Calculations on Ca2NiGa3Al4 (space group P-4m2) with DFT-r2SCAN yield a density of states N(E) averaged over approximately E_F ± 0.2 eV of 0.322 states/eV per atom.
Calculations on NbWCoCu (space group Pmm2) (on the lattice of NbWIrCu) with WC yield a density of states N(E) averaged over approximately E_F ± 0.2 eV of 0.841 states/eV per atom and a Fermi velocity averaged over the Fermi surface of 3.093 10⁵ m/s.
Calculations on HfReS2Se2 (space group P-3m1) with DFT (LDA) yield a density of states N(E) averaged over approximately E_F ± 0.2 eV of 0.816 states/eV per atom, a spin polarization P close to the Fermi level of 35.37 % and a max. atomic spin moment m_s of 0.481 μ_B.
With OFR2, we obtain for V7Ag (space group I4/mmm) (remark: doubtful: the average over energy may be far from the value at the Fermi level itself, and can even change the other way) a density of states N(E) averaged over approximately E_F ± 0.2 eV of 1.050 states/eV per atom.
With DFT-PBEsol, we obtain for La2Pt3Hg3 (space group Amm2) (-0.8% biaxial strain in the (001) plane) a density of states N(E) averaged over approximately E_F ± 0.2 eV of 0.524 states/eV per atom, an energy relative to the unstrained structure of 1.014 meV per atom and a mean in-plane stress σ_∥ (positive = tensile) of -0.965 GPa.
Calculations on Ti4TaAl5 (space group P4/mmm) (-1.6% biaxial strain in the (001) plane) with DFT-r2SCAN yield a density of states N(E) averaged over approximately E_F ± 0.2 eV of 0.690 states/eV per atom, an energy relative to the unstrained structure of 5.938 meV per atom and a mean in-plane stress σ_∥ (positive = tensile) of -3.663 GPa.
With DFT (LDA), we obtain for Ti4VIn3 (space group I4/mmm) (+3% uniaxial strain along [100], other dimensions held) a density of states N(E) averaged over approximately E_F ± 0.2 eV of 0.665 states/eV per atom.
Calculations on V4MnRu (space group P4/mmm) (+4.5% shear strain between [100] and [001]) with DFT-r2SCAN yield a density of states N(E) averaged over approximately E_F ± 0.2 eV of 0.562 states/eV per atom, an energy relative to the unstrained structure of 7.900 meV per atom and a tangential stress of 4.417 GPa.
With DFT-PBEsol, we obtain for CaNiAl4Ge2 (space group R-3m) a density of states N(E) averaged over approximately E_F ± 0.2 eV of 0.365 states/eV per atom.
With PBEsol+SOC, we obtain for ScPtAuCu (space group Pmmm) (+1.5% biaxial strain in the (001) plane) a density of states N(E) averaged over approximately E_F ± 0.2 eV of 0.659 states/eV per atom and a Fermi velocity averaged over the Fermi surface of 3.455 10⁵ m/s.
Calculations on Pu2Ir (space group P-62m) with PBEsol+SOC yield a density of states N(E) averaged over approximately E_F ± 0.2 eV of 3.474 states/eV per atom, a max. atomic spin moment m_s of 4.850 μ_B and a magnitude of the largest atomic orbital magnetic moment of 2.328 μ_B.
Calculations on Ca2Ir4InGe3 (space group P-4m2) (-3.6% uniaxial strain along [001]) with DFT-HSE06 yield a density of states N(E) averaged over approximately E_F ± 0.2 eV of 0.331 states/eV per atom, an energy relative to the unstrained structure of 6.670 meV per atom and a uniaxial normal stress (compression negative) of -3.572 GPa.
Calculations on WMo4 (space group C2/m) with DFT-r2SCAN yield a density of states N(E) averaged over approximately E_F ± 0.2 eV of 0.556 states/eV per atom.
Calculations on NbAg3 (space group P4/nmm) (-1.5% uniaxial strain along [001], other dimensions held) with DFT-HSE06 yield a density of states N(E) averaged over approximately E_F ± 0.2 eV of 0.370 states/eV per atom.
Calculations on CeLi2In (space group P4/mmm) (+1.5% shear strain between [001] and [100]) with MS0 (remark: doubtful: the cell isn't fully relaxed) yield a density of states N(E) averaged over approximately E_F ± 0.2 eV of 1.140 states/eV per atom, a Fermi velocity averaged over the Fermi surface of 2.602 10⁵ m/s, an energy relative to the unstrained structure of 2.327 meV per atom and a tangential stress of 0.389 GPa.
With PBEsol+SOC, we obtain for CuAl2-type FeSn2 a density of states N(E) averaged over approximately E_F ± 0.2 eV of 0.536 states/eV per atom, a max. atomic spin moment m_s of 1.575 μ_B and a magnitude of the largest atomic orbital magnetic moment of 0.040 μ_B. Measurements on it find an ordered moment of 1.6 μB (tetragonal, for Fe, neutron diffraction).
Calculations on YV2Al4 (space group I4/mmm) (on the lattice of YTi2Al4) with DFT-r2SCAN yield a density of states N(E) averaged over approximately E_F ± 0.2 eV of 0.583 states/eV per atom.
Calculations on Ta3NbO5 (space group Cm) (on the lattice of Ta3NbN5) with vdW-DF-cx yield a density of states N(E) averaged over approximately E_F ± 0.2 eV of 0.334 states/eV per atom.
Calculations on W2RuCo5 (space group Amm2) (+3% uniaxial strain along [010]) with DFT-PBEsol yield a density of states N(E) averaged over approximately E_F ± 0.2 eV of 0.915 states/eV per atom, an energy relative to the unstrained structure of 12.72 meV per atom and a uniaxial normal stress (compression negative) of 11.04 GPa.
With r²SCAN+D3(BJ), we obtain for PdV2S6 (space group C2/m) a density of states N(E) averaged over approximately E_F ± 0.2 eV of 0.658 states/eV per atom.
Calculations on Sn3GaN (space group Cmcm) with DFT-HSE06 yield a density of states N(E) averaged over approximately E_F ± 0.2 eV of 0.345 states/eV per atom.
With optB88-vdW, we obtain for Ge3S4Te2 (space group C2/m) a density of states N(E) averaged over approximately E_F ± 0.2 eV of 0.211 states/eV per atom.
With DFT-HSE06, we obtain for Cr2Ga2Se5 (space group P-3m1) a density of states N(E) averaged over approximately E_F ± 0.2 eV of 0.296 states/eV per atom and a max. atomic spin moment m_s of 3.811 μ_B.
With DFT-PBEsol, we obtain for Co7RhNi2 (space group P3m1) a density of states N(E) averaged over approximately E_F ± 0.2 eV of 1.017 states/eV per atom, a spin polarization P close to the Fermi level of -45.13 % and a max. atomic spin moment m_s of 1.692 μ_B.
With DFT-r2SCAN, we obtain for LaPtAlO6 (space group P312) (-3% biaxial strain in the (10-10) plane) a density of states N(E) averaged over approximately E_F ± 0.2 eV of 0.858 states/eV per atom, an energy relative to the unstrained structure of 16.05 meV per atom and a mean in-plane stress σ_∥ (positive = tensile) of -6.478 GPa.
With GFN1-xTB (tight binding), we obtain for NbMo2S3Se3 (space group P3m1) (-0.5% uniaxial strain along [1-100]) (remark: doubtful: it relaxed to a cell whose proportions differ from the given one's by over 8%) a density of states N(E) averaged over approximately E_F ± 0.2 eV of 0.509 states/eV per atom, an energy relative to the unstrained structure of 0.134 meV per atom and a uniaxial normal stress (compression negative) of -0.580 GPa.
Calculations on Ca3Hg3As2Sb (space group P-62m) with LAK (remark: doubtful) yield a density of states N(E) averaged over approximately E_F ± 0.2 eV of 0.253 states/eV per atom.
Calculations on GeBiTe3 (space group P2_1/m) with DFT-HSE06 yield a density of states N(E) averaged over approximately E_F ± 0.2 eV of 0.397 states/eV per atom.
With DFT-HSE06, we obtain for CsCl-type TiRu (-1.5% uniaxial strain along [111]) a density of states N(E) averaged over approximately E_F ± 0.2 eV of 0.156 states/eV per atom, a Fermi velocity averaged over the Fermi surface of 8.950 10⁵ m/s, an energy relative to the unstrained structure of 3.318 meV per atom and a uniaxial normal stress (compression negative) of -4.667 GPa.
Calculations on Co7Ag (space group Fmm2) (+2% biaxial strain in the (001) plane) with DFT-PBEsol yield a density of states N(E) averaged over approximately E_F ± 0.2 eV of 0.990 states/eV per atom, a spin polarization P close to the Fermi level of -68.82 %, a max. atomic spin moment m_s of 1.650 μ_B and a mean in-plane stress σ_∥ (positive = tensile) of 6.851 GPa.
Calculations on WC-type RuB (+1.6% uniaxial strain along [11-20], other dimensions held) with OFR2 yield a density of states N(E) averaged over approximately E_F ± 0.2 eV of 0.290 states/eV per atom, a Fermi velocity averaged over the Fermi surface of 6.410 10⁵ m/s, an energy relative to the unstrained structure of 4.123 meV per atom and a uniaxial normal stress (compression negative) of 8.200 GPa.
Calculations on BaScIn2O6 (space group R-3) with WC yield a density of states N(E) averaged over approximately E_F ± 0.2 eV of 1.056 states/eV per atom.